{"compound": "Ruddlesden-Popper Sr4Ti3O10 with 1 Sr replaced by La and 1 Ti replaced by Sc per 2 formula units", "system": "lowest-energy configuration found, zero stress, SG P1, ideal RP-cell axes a ≤ b", "method": "DFT-LDA", "remark": "not checked against measurements; the Ruddlesden-Popper cell can't hold tilts that may lower it", "length of lattice vector a [angstrom]": 3.866, "lattice parameter b [angstrom]": 3.873, "unit-cell dimension c [angstrom]": 27.939, "V_cell/Z [Å^3]": 209.16, "mean interoctahedral B–X–B bond angle [degrees]": 168.2, "maximum deviation of the cell angles from 90° [degrees]": 0.3}
{"compound": "wurtzite-structure AlN containing 25 at.% calcium and 25 at.% tin relative to total cations", "system": "relaxed lattice parameters and positions (zero stress), one Al24Ca12Sn12N48 SQS, no configurational averaging", "method": "r2SCAN meta-GGA", "remark": "not checked against measurements", "unit-cell dimension a [angstrom]": 3.377, "cell length c [angstrom]": 5.328}
{"compound": "zincblende Al0.75Sc0.25N with 4.17% of the anion sites occupied by As", "system": "relaxed lattice parameters and positions (zero stress), one Al36Sc12N46As2 SQS, no configurational averaging", "method": "DFT-LDA", "remark": "not checked against measurements", "unit-cell dimension a [angstrom]": 4.506}
{"compound": "GaN with dual cation substitution by Ca (16.7%) and Zr (16.7%) in the layered-hexagonal (h-BN-type) phase, layers held planar", "system": "lattice-matched in plane to wurtzite (0001), biaxially strained by +2%, one SQS supercell (Ga32Ca8Zr8N48)", "method": "DFT (PBEsol)", "remark": "not checked against measurements", "unit-cell dimension a [angstrom]": 3.423, "cell length c [angstrom]": 4.827}
{"compound": "ruthenium metal (Ru)", "space_group": "Fm-3m", "system": "held under 8 GPa hydrostatic compression", "method": "RPBE", "length of lattice vector a [angstrom]": 3.796}
{"compound": "layered h-GaN (constrained flat) with 18.8 cat.% Mg and charge-compensating nitrogen vacancies (6.25% of N sites)", "system": "relaxed lattice parameters and positions (zero stress), one Ga39Mg9N45 SQS, no configurational averaging", "method": "r2SCAN meta-GGA", "remark": "not checked against measurements", "unit-cell dimension a [angstrom]": 3.381, "cell length c [angstrom]": 4.572}
{"compound": "polar orthorhombic Hf0.5Zr0.5O2 (space group Pca2_1) with 6.25% of the cations replaced by Ca and 12.5% by Ta", "system": "relaxed lattice parameters and positions (zero stress), one Hf13Zr13Ta4Ca2O64 SQS, no configurational averaging", "method": "r2SCAN meta-GGA", "remark": "not checked against measurements", "unit-cell dimension a [angstrom]": 5.272, "lattice constant b [angstrom]": 5.045, "cell length c [angstrom]": 5.086}
{"compound": "polar orthorhombic (Pca21) HfO2 with La on 6.25% of the cation sites and V on 6.25% of the cation sites", "system": "stress-free, one quasi-random Hf28La2V2O64 cell", "method": "r2SCAN+rVV10", "remark": "not checked against measurements", "unit-cell dimension a [angstrom]": 5.290, "lattice constant b [angstrom]": 5.044, "cell length c [angstrom]": 5.085}
{"compound": "rock-salt MgO with 1 B for Mg and 1 N for O in 16 formula units", "system": "lowest arrangement found, stress-free, space group Cm, pseudocubic axes a ≤ b ≤ c", "method": "DFT (PBEsol)", "remark": "not checked against measurements", "length of lattice vector a [angstrom]": 4.213, "lattice parameter b [angstrom]": 4.230, "unit-cell dimension c [angstrom]": 4.230, "V_cell/Z [Å^3]": 18.84, "maximum deviation of the cell angles from 90° [degrees]": 0.6}
{"compound": "anatase TiO2 with 3 B for Ti and 1 interstitial B in 12 formula units", "system": "lowest arrangement found, stress-free, space group P1, the ideal anatase cell's axes a ≤ b", "method": "r2SCAN+rVV10", "remark": "not checked against measurements", "length of lattice vector a [angstrom]": 3.747, "lattice parameter b [angstrom]": 3.790, "unit-cell dimension c [angstrom]": 9.744, "V_cell/Z [Å^3]": 34.58, "maximum deviation of the cell angles from 90° [degrees]": 1.5}
{"compound": "sphalerite-type Zn0.67Mg0.33O with Ti occupying 4.17% of the cation sublattice and compensating vacancies occupying 4.17% of it", "system": "relaxed lattice parameters and positions (zero stress), one Zn28Mg16Ti2O48 SQS, no configurational averaging", "method": "DFT-LDA", "remark": "not checked against measurements", "unit-cell dimension a [angstrom]": 4.512}
{"compound": "zirconium mononitride (ZrN)", "space_group": "Fm-3m", "system": "at a constant hydrostatic tensile stress of 2 GPa", "method": "RPBE", "length of lattice vector a [angstrom]": 4.632, "experiment": "ZrN (rock salt, Fm-3m) at ambient pressure: a = 4.61 Å"}
{"compound": "layered hexagonal (held flat) AlN with Mg on 25% of the cation sites and Zr on 25% of the cation sites, with the dopants filling whole columns along c", "system": "σ = 0, Al24Mg12Zr12N48 supercell", "method": "DFT (PBEsol)", "remark": "not checked against measurements", "unit-cell dimension a [angstrom]": 3.466, "cell length c [angstrom]": 4.423}
{"compound": "BaTiO3 in the perovskite structure with 1 Sr and 1 Hf substituting for Ba and Ti, respectively, per 8 f.u.", "system": "single SQS cell, stress σ = 0, SG R3m, pseudocubic setting with a ≤ b ≤ c", "method": "r2SCAN+rVV10", "remark": "not checked against measurements", "length of lattice vector a [angstrom]": 4.016, "lattice parameter b [angstrom]": 4.016, "unit-cell dimension c [angstrom]": 4.016, "V_cell/Z [Å^3]": 64.78, "mean interoctahedral B–X–B bond angle [degrees]": 173.1, "maximum deviation of the cell angles from 90° [degrees]": 0.2}
{"compound": "zinc-blende Al0.75Sc0.25N co-doped with 4.17% Ca on the cation sublattice and 4.17% O on the anion sublattice", "system": "relaxed lattice parameters and positions (zero stress), one Al34Sc12Ca2N46O2 SQS, no configurational averaging", "method": "r2SCAN+rVV10", "remark": "not checked against measurements", "unit-cell dimension a [angstrom]": 4.520}
{"compound": "GaN with dual cation substitution by Be (16.7%) and Si (16.7%) in the layered-hexagonal (h-BN-type) phase, layers held planar", "system": "relaxed lattice parameters and positions (zero stress), one Ga32Be8Si8N48 SQS, no configurational averaging", "method": "r2SCAN+rVV10", "remark": "not checked against measurements", "unit-cell dimension a [angstrom]": 3.187, "cell length c [angstrom]": 4.682}